Computed values

Crystal  Space group  System  Theory  Remark  Result
SrCaTi2O6  I-42m, tetragonal  neutral vacant Ca site (Va_Ca), 40-site supercell  PBEsol  -  total magnetic moment per cell 0.005 Bohr magnetons; maximum site-projected spin moment 0.000 Bohr magnetons
UIr3B2  P6/mmm, hexagonal  Rh dopant on an Ir site (Rh_Ir), site fraction 1/18  PET-OMat-S (machine-learned potential)  -  substitutional energy -0.1 eV
ZrTi2V2N5  I4/mmm  (110) surface, 8.5 Å film  r²SCAN  -  vacuum work function 2.8 eV
scandium monoselenide  P-6m2, hexagonal  -  r2SCAN+rVV10  -  DOS near E_F (about ±0.2 eV) 1.357 states/eV per atom; mean Fermi velocity ⟨v_F⟩ 2.337 10⁵ m/s
Sc3VO6  R-3, rhombohedral  -  r²SCAN  -  formation enthalpy -3.6 eV atom⁻¹
Zr3O  -  film, in (10-10) orientation,, around 8 angstroms thick, outermost oxygen swapped out for nitrogen  HSE06  -  calculated band gap 0.0 eV
TiMo5Ge2  P-4m2  neutral Ge-on-Mo antisite (next to 2 Ti), 32-atom cell, from the pure elements  PET-OMat-S (machine-learned potential)  -  formation energy 1.4 eV
Ca4La2As3O2  I4/mmm, tetragonal  -  MGGAC  doubtful  DOS near E_F (about ±0.4 eV) 0.221 states/eV per atom
cerium tribromide  P6_3/m, hexagonal  -  PBEsol+SOC  -  magnetic moment 0.2 μB/atom
Pd5Au  Cmmm  (100) surface, 7.8 Å film  SG4  doubtful: it includes the strain energy of another functional's geometry  surface energy σ 1.9 J m-2
GaAl2As3  Cmc2_1, orthorhombic  (100) slab, 12.0 Å thin film  HLE17  -  E_vac − E_CBM 4.6 eV
AlSiP3  Pnma, orthorhombic  -  PBEsol  -  formation enthalpy -0.3 eV atom⁻¹